compound & symmetry & case & theory & remark & result & experimental value \\
\hline
AgCuPt$_3$W & I4/mmm & - & LDA (VWN) & - & DOS within ~0.4 eV of E$_F$ 0.650 states/eV per atom & - \\
Al$_3$Co$_4$Fe & P4/mmm & (110)-oriented surface, film thickness 4.0 Å & HSE & doubtful & vacuum work function 4.28 eV & - \\
Ga2BAs3 & I-4m2 & (100) surface, 9.4 Å film & r²SCAN & - & surface energy σ 0.73 J/m^2 & - \\
TaH2 & Fm-3m & (111) surface, 20.8 Å film & DFT-LDA & - & vacuum work function 4.40 eV & - \\
AlZn$_2$SrSi & I4mm & (100)-oriented surface, film thickness 6.4 Å & r²SCAN & - & surface energy σ 1.01 J/m^2 & - \\
SnTi$_2$ & - & thin (10-10)-oriented layer, approximately 8 Å thick & vdW-DF3-opt2 & - & DOS within ~0.2 eV of E$_F$ 1.222 states/eV per atom & - \\
Zn2HfO4 & Pbam & (010) surface, 4.8 Å film & r2SCAN+rVV10 & doubtful: it includes the strain energy of another functional's geometry & surface energy σ 0.74 J/m^2 & - \\
TiV2Ir & F-43m & - & GGA-PBEsol & - & DOS within ~0.4 eV of E$_F$ 0.808 states/eV per atom & - \\
TaHfGe & P4/nmm & (100)-oriented surface, film thickness 9.5 Å & GGA-PBEsol & - & DOS within ~0.2 eV of E$_F$ 0.787 states/eV per atom & - \\
wurtzite AlN & P63mc & Bi substituting for Al, 1 in 36 & r²SCAN & - & unit-cell parameter a 3.125 Å; unit-cell parameter c 5.024 Å; ⟨d$_{NN}$⟩ (dopant site, 4-fold coordination) 2.272 Å; volume change per atom 2.076 % & - \\
cuprite (Cu$_2$O) & - & Pt$_\text{Cu}$, sublattice concentration 1/16 & mBEEF & - & theoretical widest band gap in the vicinity of the Fermi level 0.515 eV; theoretical electronic gap between occupied and empty levels 0.000 eV & undoped Cu2O (Pn-3m): band gap 2.1 eV (298 K) \\
MnCaCsCl$_6$ & C2 & (100)-oriented surface, film thickness 13.8 Å & DFT-LDA & - & net magnetization 0.44 Bohr magnetons per atom & - \\
double perovskite OsFeCa$_2$O$_6$ & - & Nb$_\text{Os}$, sublattice concentration 1/4 & GGA-PBEsol & doubtful & unit-cell parameter a 5.339 Å; b 5.520 Å; unit-cell parameter c 9.301 Å; ⟨d$_{NN}$⟩ (dopant site, 6-fold coordination) 1.976 Å; volume change per atom 0.866 % & - \\
Pt$_6$IrFe & I4/mmm & (100)-oriented surface, film thickness 7.7 Å & HSE & - & DOS within ~0.2 eV of E$_F$ 0.520 states/eV per atom; spin polarization P close to the Fermi level -24.60 %; maximum site-projected spin moment 3.805 Bohr magnetons & - \\
GaIn$_2$Sr$_4$ & R-3m & - & r2SCAN+D4 & - & DOS within ~0.2 eV of E$_F$ 0.872 states/eV per atom & - \\
VCa$_5$O$_6$ & C2/m & N$_\text{O}$ (site 1 of 2), sublattice concentration 1/24 & HISS & not the ground state & theoretical widest band gap in the vicinity of the Fermi level 3.522 eV; theoretical electronic gap between occupied and empty levels 3.522 eV; net magnetic moment of the simulation cell (spin only) 11 Bohr magnetons; maximum site-projected spin moment 2.499 Bohr magnetons & - \\